r²SCAN+rVV10 run on monoclinic RhRuTe4 in P21/c, (001) surface, 12.8 Å film (remark: doubtful: it includes the strain energy of another functional's geometry) finished: surface formation energy = 0.84 J/m2